Computed values

hexagonal Sc3CoIn (space group P6_3/mmc, hexagonal) by PET-OMat-S (machine-learned potential) (remark: without LO-TO splitting) => highest optical phonon frequency at Γ 296 cm⁻¹
tetragonal LaPd5Al2 (space group I4/mmm, tetragonal) by PET-MAD-S 1.6 (machine-learned potential) (remark: without LO-TO splitting) => highest optical phonon frequency at Γ 321 cm⁻¹
triclinic BaAs2Te2Se6 (space group P-1, triclinic) by DFT (PBEsol) (remark: without LO-TO splitting) => highest optical phonon frequency at Γ 259 cm⁻¹
rhombohedral AgCuNiSn (space group R-3m, rhombohedral) by DFT (PBEsol) (remark: without LO-TO splitting) => highest optical phonon frequency at Γ 190 cm⁻¹
tetragonal ZrTiPd (space group P4/mmm, tetragonal) by DFT (PBEsol) (remark: without LO-TO splitting) => highest optical phonon frequency at Γ 279 cm⁻¹
orthorhombic LaPdGe2 (space group Cmcm, orthorhombic) by PET-MAD-S 1.6 (machine-learned potential) (remark: without LO-TO splitting) => highest optical phonon frequency at Γ 220 cm⁻¹
TiNbSb (space group P4/nmm) by PET-OMat-S (machine-learned potential) (remark: without LO-TO splitting) => highest optical phonon frequency at Γ 256 cm⁻¹
Mn6Co5Ni (space group Immm) by DFT (PBEsol) (remark: without LO-TO splitting) => highest optical phonon frequency at Γ 307 cm⁻¹
tetragonal Fe4Al3 (space group I4/mmm, tetragonal) by MACE-MPA-0 (machine-learned potential) (remark: without LO-TO splitting) => highest optical phonon frequency at Γ 357 cm⁻¹
tetragonal Rb2PdH4 (space group I4/mmm, tetragonal) by PET-OMAD-S (machine-learned potential) (remark: without LO-TO splitting) => highest optical phonon frequency at Γ 1877 cm⁻¹
Fr2MoOCl5 (space group I4mm) by DFT (PBEsol) (remark: without LO-TO splitting) => highest optical phonon frequency at Γ 951 cm⁻¹
Au3Cu2Zn3 (space group P-62m) by DFT (PBEsol) (remark: without LO-TO splitting) => highest optical phonon frequency at Γ 226 cm⁻¹